Computed values

Calculations on NiFe [Pmmn, orthorhombic] with r2SCAN yield a Bader partial charge averaged over Fe sites of 0.24 e and a Bader partial charge averaged over Ni sites of -0.24 e. Calculations on double perovskite OsFeCa2O6 [P2_1/c, monoclinic] with r²SCAN+U yield a second-order elastic constant C46 of 4.4 GPa. Calculations on AlAgCa2 [P4/mmm, tetragonal] with r2SCAN yield a wavelength of the reflectance dip of 450 nm and a R at the reflectance dip of 44 %. Calculations on C14H8Cl4K2O5 [C2/c] with r2SCAN yield a r2SCAN band gap without spin-orbit coupling of 3.84 eV. With r2SCAN, we obtain for RuMo [C2/m, monoclinic] a Vzz(Mo) of -3.07 ×10²¹ V/m², a (Vxx − Vyy)/Vzz at the Mo site of 0.67, an unsigned quadrupole coupling constant (QCC) of Mo of 1.64 MHz, a highest-frequency Mo NQR line of 0.457 MHz, a Vzz(Ru) of 2.19 ×10²¹ V/m² and a (Vxx − Vyy)/Vzz at the Ru site of 0.88. With r2SCAN, we obtain for Cs3(B12H12)Cl [R-3m] a hull distance of 0.0 meV per atom, an E_coh of 4.34 eV/atom and a ρ of 2.61 g cm⁻³. With r2SCAN, we obtain for Rh2YCaAs2 [P-3m1, trigonal] a minimum Rh–As interatomic distance of 2.40 angstrom, a minimum Y–Rh interatomic distance of 3.09 angstrom and a minimum Ca–As interatomic distance of 3.18 angstrom. Calculations on Sn4AgSr [P2_1/m, monoclinic] with r2SCAN yield a 400–700 nm absorption cross section per volume of a sphere in water in the small-particle limit of 13 μm²/μm³ and a 700–1350 nm absorption cross section per volume of a sphere in water in the small-particle limit of 2.8 μm²/μm³. Calculations on Zn2PdMg8 [C2/m, monoclinic] with r2SCAN yield an ε1 at 633 nm of -27 and an optical dielectric constant (imaginary part, 633 nm) of 21. With r2SCAN, we obtain for Ir3RhY2Si4 [P-4m2, tetragonal] an electronic DOS at the Fermi energy of 0.46 per eV per atom. With r2SCAN, we obtain for Ga3Ni2Eu [Cmcm, orthorhombic] a plasma energy of 2.85 eV, a Fermi velocity vF (rms) of 2.93 ×10⁵ m/s, a ρλ of 19.2 ×10⁻¹⁶ Ω m², a lowest plasma frequency ωp of 2.66 eV, a maximum plasma energy ħω_p of 3.05 eV and a ρλ product along the best axis of 17.1 ×10⁻¹⁶ Ω m². In experiments on LaNbO4 (C2/c), the refractive index is 2.187 (fergusonite, single crystal, greatest principal value). Calculations on fergusonite LaNbO4 [C2/c] with r²SCAN shifted to the HSE06 gap yield a refractive index n (λ → ∞) of 2.08, a clamped-ion dielectric permittivity ε(∞) of 4.32, an optical constant n at 589 nm of 2.12, a birefringence Δn at long wavelengths of 0.081, a birefringence Δn at 589 nm of 0.090 and an Abbe coefficient of 36. Calculations on RhAuBr4 [C2/c, monoclinic] with r²SCAN+rVV10 yield a hull distance of 78 meV per atom, an E_coh of 2.93 eV/atom, a ρ of 5.61 g cm⁻³ and a formation energy with SOC of -0.321 eV/atom. With r2SCAN, we obtain for AlSr3HO4 [I4/mcm, tetragonal] a n(Al 3p) per atom summed over filled states of 0.7, a centre of gravity of the occupied Al 3p states with respect to the top of the valence band of -2.59 eV, a n(O 2p) per atom summed over filled states of 5.3, a centre of gravity of the occupied O 2p states with respect to the top of the valence band of -1.61 eV, a n(H 1s) per atom summed over filled states of 1.6 and a centre of gravity of the occupied H 1s states with respect to the top of the valence band of -1.30 eV. Calculations on CsCo2InCl8 [R-3] with r²SCAN+U+rVV10 yield an unsigned quadrupole coupling constant (QCC) of Co of 9.27 MHz, a highest-frequency Co NQR line of 1.99 MHz, a Vzz(In) of -0.26 ×10²¹ V/m², a (Vxx − Vyy)/Vzz at the In site of 0.00, an unsigned quadrupole coupling constant (QCC) of In of 4.91 MHz and a highest-frequency In NQR line of 0.819 MHz. With r²SCAN+rVV10, we obtain for Tl4FrBr5 [Immm, orthorhombic] a minimum Tl–Br interatomic distance of 3.25 angstrom and a minimum Fr–Br interatomic distance of 3.40 angstrom. With r²SCAN+rVV10 shifted to the HSE06 gap, we obtain for BiMgRaH [P3m1, trigonal] a refractive index n (λ → ∞) of 2.93, a clamped-ion dielectric permittivity ε(∞) of 8.61, an optical constant n at 589 nm of 3.67, a birefringence Δn at long wavelengths of 0.249, a birefringence Δn at 589 nm of 0.625 and a threshold energy for direct absorption of 1 per micrometer of 2.17 eV. With r²SCAN+rVV10, we obtain for Ta2AgF12 [P-1, triclinic] a shear elastic modulus of 9.5 GPa, a Young modulus of 24.7 GPa, a ν of 0.31, a ρ of 5.54 g cm⁻³, a bulk modulus under hydrostatic loading of 20.9 GPa and an AU of 3.4. With r²SCAN+rVV10, we obtain for BiNi2Te2 [P63/mmc] a hyperbolic bandwidth of 0.00 eV and an average interband ε₂ between 800 and 2500 nm of 42. With r2SCAN, we obtain for SrCaZnP2 [Cmc21] an average electron effective mass of 0.57 m_0. With r2SCAN, we obtain for Hf4C3N [Pm-3m] a shear elastic modulus of 207 GPa, a Young modulus of 489 GPa, a ν of 0.18, a ρ of 12.9 g cm⁻³, a bulk modulus under hydrostatic loading of 257 GPa and an AU of 0.01. With r2SCAN, we obtain for the Mössbauer hyperfine parameters of 99Ru in RuNdAsO [P4/nmm, tetragonal] an isomer shift (IS) at the Ru site relative to Ru metal of -0.49 mm/s, a Ru quadrupole coupling constant of 0.33 mm/s, a Vzz(Ru) of 4.27 ×10²¹ V/m² and a (Vxx − Vyy)/Vzz at the Ru site of 0.00. Calculations on MoBaF7 [P2_1/m, monoclinic] with r²SCAN+U yield a Vzz(Ba) of -3.42 ×10²¹ V/m², a (Vxx − Vyy)/Vzz at the Ba site of 0.98, an unsigned quadrupole coupling constant (QCC) of Ba of 19.5 MHz, a highest-frequency Ba NQR line of 11.2 MHz, a Vzz(Mo) of 20.8 ×10²¹ V/m² and a (Vxx − Vyy)/Vzz at the Mo site of 0.08. With r2SCAN, we obtain for aragonite-type BaCO3 a m*h,b of 1.9 m_0 and a c-axis hole mass mh,c of 3.3 m_0. Calculations on IrMn3Si [P2_13, cubic] with r2SCAN yield a Vzz(Mn) of 4.85 ×10²¹ V/m², a (Vxx − Vyy)/Vzz at the Mn site of 0.55, an unsigned quadrupole coupling constant (QCC) of Mn of 38.7 MHz, a highest-frequency Mn NQR line of 11.0 MHz, a Vzz(Si) of 1.46 ×10²¹ V/m² and a (Vxx − Vyy)/Vzz at the Si site of 0.28. With r²SCAN+rVV10, we obtain for C24H38N6O4P2PdS4 [P-1, triclinic] a hull distance of 162 meV per atom, an E_coh of 4.52 eV/atom and a ρ of 1.60 g cm⁻³. With HSE06, we obtain for OsHgCs2F6 [C2/m, monoclinic] a computed energy band gap of 2.30 eV. With r2SCAN, we obtain for Ca2B2O5 [P-1, triclinic] a minimum B–O interatomic distance of 1.35 angstrom and a minimum Ca–O interatomic distance of 2.31 angstrom. Calculations on UAg5Cl12 [P-1, triclinic] with r²SCAN+rVV10 yield a barycentre of the filled part of the Cl 3p band referenced to the Fermi energy of -2.98 eV. Calculations on TiIn2F6 [P-3m1, trigonal] with r²SCAN + SOC yield a spin-splitting energy ΔE (VB) of 0.00 meV, a valence-band spin-splitting constant of 0.00 eV Å, a CB spin splitting of 0.00 meV and a coefficient α of the linear-in-k spin splitting in the conduction band of 0.00 eV Å. Calculations on Ni2Hf4SbP [Pm, monoclinic] with r2SCAN yield a reflectivity (450 nm) of 41 %, a reflectivity (550 nm) of 41 %, a reflectivity (633 nm) of 45 % and a reflectivity (650 nm) of 46 %. Calculations on CuPt2Pd [Imma, orthorhombic] with r2SCAN yield an unsigned quadrupole coupling constant (QCC) of Cu of 6.35 MHz and a highest-frequency Cu NQR line of 3.39 MHz.